Calculated properties

rev-vdW-DF2 gives HCl adsorbed on the Si-terminated CoSi2(111) surface pre-covered by 5.4 N nm⁻² (1.12 nm² surface supercell) (remark: the surface itself rearranges; the layer rearranges into a lower form than its reference; an adsorbed state may be short-lived; only a state on top of the layer, and a chemisorbed one may have been missed; may include a further rebuilding of the surface; the layer is metastable) a d(Cl–H) in the adsorbate of 1.31 angstrom.